Q: What does HSE06 give for the (Ba(Hf) + S(O)) complex in baddeleyite-type hafnium(IV) oxide (charge -1, spin 1/2, on the O site with 3 Hf at a mean 2.08 Å, about C1 symmetry, nucleus: Hf with 7 O at 2.05 to 2.29 Å, 3.39 Å from the atom with the most spin) (remark: this charge is never the stable one)?
A: The local spin population from Voronoi analysis is -0.005 electrons and the Nd↑ − Nd↓ in the atom's PAW sphere is -0.005 electrons.